Computed values

[DFT-HSE06] rutile TiO2 [P42/mnm], Cu on Ti's site, net spin 5 μB at charge +2 and 4 μB at charge +1, in a metastable form at charge +1 (remark: the same atoms are lower as another defect; depends on the cell's size; from an extrapolated curve; such values missed their lab check): relaxation energy in charge state +2, from the equilibrium geometry of charge state +1 = 1.07 eV, Huang–Rhys factor on the q = +2 potential energy surface, starting from the q = +1 structure = 34
[r2SCAN molecular dynamics] fluorinated monoclinic ZrO2(001), with 7.5 bridging F per nm², recoil ejection of Zr from the surface, kick along the outward normal to the Zr atom, which has 4 Zr-O and 2 Zr-F bonds to the surface and lies 1.14 Å below the highest atom, 1.07 nm² cell at 0 K, one trajectory after a recoil of 13.94 eV, the departing fragment being the kicked atoms with any ligands that hung on them, less any that have broken away: normal kinetic energy of the departing fragment at 141.26 fs = 0.32 eV, normal kinetic energy of the departing fragment at 186.18 fs = 1.11 eV, normal kinetic energy of the departing fragment at 235.54 fs = 0.61 eV